Computed values

| compound | symmetry | system | theory | remark | result |
|---|---|---|---|---|---|
| Hf2ZrN2(11-20) | R3m | 11.2 Å film | r²SCAN | - | near-Fermi-level density of states (DOS, window half-width ≈ 0.2 eV) 0.528 states/eV per atom |
| CaCu2In(001) | Pmma | 21.5 Å film | GGA-PBEsol | - | near-Fermi-level density of states (DOS, window half-width ≈ 0.2 eV) 0.519 states/eV per atom |
| FeCo2Pt | - | thin (100)-oriented layer, about 7 Å thick, with Mn for the outermost Fe | HISS | - | near-Fermi-level density of states (DOS, window half-width ≈ 0.2 eV) 0.292 states/eV per atom; degree of spin polarisation around E_F -19.52 %; max. atomic spin moment m_s 4.427 μB |
| RhNiCuZn | F-43m | (110) surface, 10.2 Å film | LDA | doubtful: the cells may be in different spin or electronic states, so their differences needn't come from the stated change | near-Fermi-level density of states (DOS, window half-width ≈ 0.2 eV) 1.410 states/eV per atom |
| ScTiCu4Al2(110) | I41/amd | 4.3 Å film | HSE | - | near-Fermi-level density of states (DOS, window half-width ≈ 0.2 eV) 0.523 states/eV per atom |
| Zr2CrZn(110) | P4/mmm | 4.6 Å film | r²SCAN | - | near-Fermi-level density of states (DOS, window half-width ≈ 0.2 eV) 0.746 states/eV per atom; degree of spin polarisation around E_F -7.85 %; max. atomic spin moment m_s 3.356 μB |
| CaSbF6 | R-3 | - | LDA | doubtful: the cells may differ in a second way, such as a distortion that only some of them made, so their differences needn't come from the stated change | near-Fermi-level density of states (DOS, window half-width ≈ 0.2 eV) 0.562 states/eV per atom |
| bcc Fe | Im-3m | (110) surface, 5.9 Å film | GGA-PBEsol | - | near-Fermi-level density of states (DOS, window half-width ≈ 0.2 eV) 1.192 states/eV per atom; degree of spin polarisation around E_F -14.14 %; max. atomic spin moment m_s 2.535 μB; orbital magnetic moment μ_L of the most magnetic species 0.049 μB |
| BaZn2Sb2 | P4/nmm | (100) surface, 7.6 Å film | GGA-PBEsol | - | near-Fermi-level density of states (DOS, window half-width ≈ 0.2 eV) 0.459 states/eV per atom |
| TiNiZnIn(110) | F-43m | 4.4 Å film | WC | - | near-Fermi-level density of states (DOS, window half-width ≈ 0.2 eV) 0.998 states/eV per atom |
| Ti6GaN(11-20) | R-3 | 11.5 Å film | r²SCAN | - | near-Fermi-level density of states (DOS, window half-width ≈ 0.2 eV) 1.076 states/eV per atom |
| CoNi4Cu(101) | P4/mmm | 4.8 Å film | r²SCAN | - | near-Fermi-level density of states (DOS, window half-width ≈ 0.2 eV) 0.963 states/eV per atom; degree of spin polarisation around E_F -68.52 %; max. atomic spin moment m_s 2.072 μB |
| UOs2(10-10) | P63/mmc | 4.7 Å film | HSE | - | near-Fermi-level density of states (DOS, window half-width ≈ 0.2 eV) 0.986 states/eV per atom |
| AuBi | - | thin (10-10)-oriented layer, about 12 Å thick, with Sb for the outermost Bi | HSE | doubtful | near-Fermi-level density of states (DOS, window half-width ≈ 0.2 eV) 0.334 states/eV per atom |
| fluorite PaO2(110) | - | 9.5 Å film | r²SCAN+SOC | - | near-Fermi-level density of states (DOS, window half-width ≈ 0.2 eV) 1.121 states/eV per atom |
| Nb3WMo2(100) | Cmmm | 9.0 Å film | HSEsol | - | near-Fermi-level density of states (DOS, window half-width ≈ 0.2 eV) 0.685 states/eV per atom |